compound, space group, case, functional, remark, result, measured
Ge3MoN3, P-1, -, DFT-r2SCAN, -, mean atomic volume 14.0 Å³ per atom, -
Ag2TaSbO6, Pbca, -, r²SCAN+rVV10, -, calculated minimum vertical gap between the valence and conduction bands 1.63 eV, -
TeS7, P21/c, "light: 450, lifetime: 1, gap: HSE06, bands: semilocal, shift: -0.3", "a photovoltaic cell's simulation (drift-diffusion from r²SCAN+rVV10 and HSE06, with an input set by hand)", with an input set by hand, optical-to-electrical conversion efficiency under 450 nm laser irradiation 50.1 %; open-circuit voltage under 450 nm laser illumination 1.69 V; short-circuit responsivity under a 450 nm laser 347 mA/W; PV cell fill factor under monochromatic laser light at 450 nm 85 %, -
Au2ScRuO6, Amm2, -, DFT-r2SCAN, -, maximum local magnetic moment 1.40 Bohr magnetons; net magnetization 0.00 T; abs((N_↑ − N_↓)/(N_↑ + N_↓)) at EF 0.00 %; energy by which FM order is favored over the best competing order -48.4 meV per magnetic atom, -
SrMg2RuH8, P-3m1, -, DFT-r2SCAN, -, net spin moment 0.00 μB per atom, -
La2VO5, P21, -, r²SCAN+U, -, net spin moment 0.00 μB per atom, -
Sr2SnC3, C2/m, -, r²SCAN+rVV10, the magnetic order is undecided, net spin moment 0.03 μB per atom, -
As2TeSe2, R-3m, (10-14) face, r²SCAN+rVV10, -, specific surface energy 0.29 J m⁻², -
Rh4SnTe3, P63/mmc, -, DFT-r2SCAN, -, shear elastic modulus 44 GPa; elastic modulus (E) 119 GPa, -
Hg5GaP2O, P21/c, -, r²SCAN+rVV10, -, mean atomic volume 21.4 Å³ per atom, -
GeSiTe3, P-31m, spin polarization neglected, r²SCAN+rVV10, -, mass per unit volume 5.54 g/cc; E_coh 3.34 eV atom⁻¹; N(EF) 0.462 per eV per atom, -
SrW5Si3, P4/nmm, -, DFT-r2SCAN, -, calculated band gap 0.00 eV, -
rhombohedral Bi2Te3, R-3m, -, DFT-HSE06, -, calculated minimum vertical gap between the valence and conduction bands 0.86 eV, smallest direct gap = 0.18 eV
nickel selenide, P4/nmm, -, r²SCAN+rVV10, -, maximum local magnetic moment 0.73 Bohr magnetons; net magnetization 0.00 T; abs((N_↑ − N_↓)/(N_↑ + N_↓)) at EF 0.00 %; energy by which FM order is favored over the best competing order -19.2 meV per magnetic atom, -
V4PdGa3, P-4m2, -, DFT-PBEsol, -, mass per unit volume 7.90 g/cc; E_hull (compound itself excluded from the hull) 54 meV atom⁻¹; N(EF) 1.00 per eV per atom, -
Ba3YInSb4, P21/m, -, DFT-r2SCAN, -, mass per unit volume 5.40 g/cc; E_hull (compound itself excluded from the hull) 73 meV atom⁻¹; E_coh 3.65 eV atom⁻¹, -
NbVMoAu, P4/nmm, -, DFT-PBEsol, -, enthalpy of formation -0.05 eV atom⁻¹, -
scandium(III) sulfide, R-3, compare: structure, RPBE against the same structure relaxed again, -, RPBE energy relative to the lower-energy structure reported for its trial 17 meV atom⁻¹, -
Ca2VO4, Cmce, -, r²SCAN+U, the magnetic order is undecided, net spin moment 0.00 μB per atom, -
HfWO4, P21/c, -, DFT-r2SCAN, -, enthalpy of formation -2.92 eV atom⁻¹, -
Ba2TiTaO6, P4/mmm, -, DFT-r2SCAN, -, compression modulus 173 GPa, -
MoRe7Fe4, R3m, (0001) face, DFT-r2SCAN, -, specific surface energy 2.42 J m⁻², -
ScHf3N5, P-1, -, DFT-r2SCAN, -, calculated band gap 0.86 eV, -
Li2Co2Pt5Ga3, P4/nmm, -, DFT-r2SCAN, -, enthalpy of formation -0.61 eV atom⁻¹, -
Mn4Ni2PdCu9, P4/mmm, -, DFT-r2SCAN, -, mass per unit volume 8.59 g/cc; E_hull (compound itself excluded from the hull) 48 meV atom⁻¹; E_coh 3.94 eV atom⁻¹; N(EF) 0.42 per eV per atom, -
NiAl3Ge3, P4/nmm, -, DFT-r2SCAN, -, net spin moment 0.00 μB per atom, -
Ca3TiOS4, Cm, -, DFT-r2SCAN, -, net spin moment 0.00 μB per atom, -
Fe6CoIrPt, P-3m1, (01-13) surface, DFT-r2SCAN, -, specific surface energy 2.53 J m⁻², -
Zn3Ta2O8, C2/c, -, DFT-r2SCAN, -, net spin moment 0.00 μB per atom, -
CrTiO3, R3c, -, r²SCAN+U, not an altermagnet, transport spin polarization for the optimal current direction 0.00 %; maximum altermagnetic spin splitting 0.00 eV; mean altermagnetic band splitting 0.000 eV, -
Tc5RuSb, P21/m, -, DFT-r2SCAN, -, enthalpy of formation -0.01 eV atom⁻¹, -
As2TeS2, Cm, -, optB86b-vdW, -, net spin moment 0.00 μB per atom, -